Computed values

formula & space group & functional & net magnetic moment μ [μB/atom] \\
\hline
LiSiBO4 & I-4 & r²SCAN+rVV10 & 0.00 \\
Li1 Te2 Y1 & R$\bar{3}$m, No. 166 & r2SCAN meta-GGA & 0.00 \\
Al1 Cu1 S4 Sn1 & Imma, No. 74 & r²SCAN+rVV10 & 0.00 \\
Ag1 Ca2 In1 & Pmma, No. 51 & r2SCAN meta-GGA & 0.00 \\
In2 O7 Ti2 & C2/m, No. 12 & r²SCANh & 0.00 \\
As2 Cs1 Rh2 & I4/mmm, No. 139 & rev-vdW-DF2 & 0.00 \\
Mg1 Zr8 & Cmcm, No. 63 & r2SCAN meta-GGA & 0.00 \\
ZnRh2O4 & Fd-3m & r2SCAN meta-GGA & 0.00 \\
As3 O1 Sr3 Ta1 & Pnma, No. 62 & r2SCAN meta-GGA & 0.00 \\
CuC$_3$N$_3$H$_5$SBr & P2$_1$/c, No. 14 & r²SCAN+rVV10 & 0.00 \\
hexagonal perovskite Ba$_5$Ta$_4$O$_{15}$ & - & r²SCAN+rVV10 & 0.00 \\
Cu1 V2 & P2$_1$/m, No. 11 & OFR2 & 0.00 \\
chalcopyrite ZnSiSb$_2$ & - & r²SCAN+rVV10 & 0.00 \\
Ba1 Bi1 Rh1 & C2/m, No. 12 & r2SCAN meta-GGA & 0.00 \\
Ga2 Mg2 S4 Se1 & P$\bar{3}$m1, No. 164 & vdW-DF3-opt2 & 0.00 \\
double perovskite La$_2$NiTiO$_6$ & - & r²SCAN+U & 0.00 \\
Cu2 Ga2 S3 Se1 & C2, No. 5 & r2SCAN meta-GGA & 0.00 \\
Cu1 Ir1 S4 Sn1 & P4$_1$22, No. 91 & r²SCAN+rVV10 & 0.00 \\
BiCdS2Cl & Pnma & r²SCAN+rVV10 & 0.00 \\
B2 Ni3 Pt2 & C2/c, No. 15 & r2SCAN meta-GGA & 0.00 \\
Sb1 Th1 Zr1 & I4/mmm, No. 139 & r²SCAN+rVV10 & 0.00 \\
Sn2Si2O7 & P-1 & r²SCAN+rVV10 & 0.00 \\
Zr2Ni & I4/mmm & r2SCAN meta-GGA & 0.00 \\
MgZrO3 & R-3 & HSE06 hybrid DFT & 0.00 \\